{"formula": "Cu2ZrTe3", "sg": "C2/m", "xc": "HSE06", "calculated smallest direct gap [eV]": 0.615}
{"formula": "InGaAl2N4", "sg": "C2/m", "case": "(010) face, 7.5 Å thick", "xc": "HSE06", "calculated smallest direct gap [eV]": 0.567}
{"formula": "K2CdSnS4", "sg": "C2", "xc": "mBEEF", "calculated smallest direct gap [eV]": 2.611}
{"formula": "In2Al2NP3", "sg": "P3m1", "case": "(11-20) face, 5.8 Å thick", "xc": "PBEsol", "calculated smallest direct gap [eV]": 1.130}
{"formula": "CaS2C2O6F6", "sg": "R-3", "xc": "r2SCAN+D4", "calculated smallest direct gap [eV]": 7.410}
{"formula": "Mg2HgSe3", "sg": "Cc", "case": "(010) surface, 12.7 Å film", "xc": "HSE06", "calculated smallest direct gap [eV]": 2.502}
{"formula": "Ba2PdPH", "sg": "P21/m", "case": "(010) face, 6.6 Å thick", "xc": "HSE06", "calculated smallest direct gap [eV]": 1.408}
{"formula": "HfZr3Se8", "sg": "R-3m", "case": "ultrathin sheet, 3-layer-thick film", "xc": "HSE06+D3", "calculated smallest direct gap [eV]": 1.008, "harmonic mean of the directional hole effective masses [mₑ]": 0.197}
{"formula": "AgCdAlTe3", "sg": "Cm", "case": "(010) face, 8.9 Å thick", "xc": "HSE06", "calculated smallest direct gap [eV]": 2.392}
{"formula": "Ta3O7F", "sg": "Cmmm", "case": "(010) face, 10.7 Å thick", "xc": "HISS", "calculated smallest direct gap [eV]": 4.879}
{"formula": "HfGeSe", "sg": "P4/nmm", "case": "(100) face, 11.1 Å thick", "xc": "HSE06", "remark": "doubtful: the gap is so narrow that the bands may be crossed or inverted", "calculated smallest direct gap [eV]": 0.167}
{"formula": "Cs3IrH6", "sg": "Fm-3m", "xc": "HSE06", "calculated smallest direct gap [eV]": 4.164}